Computed values

## intermetallic Gd3Mg3CuAl2 (space group P-62m)
r2SCAN results
electrons per atom (filled shells, Gd 5d): 2.4
band centre from the Fermi level (filled shells, Gd 5d): -1.42 eV
electrons per atom (filled shells, Gd 4f): 7.0
band centre from the Fermi level (filled shells, Gd 4f): -5.31 eV
electrons per atom (filled shells, Cu 3d): 9.8
band centre from the Fermi level (filled shells, Cu 3d): -2.95 eV

## BaBiO2(NO3) (space group Cm)
r2SCAN results
electron effective mass: 5.90 electron masses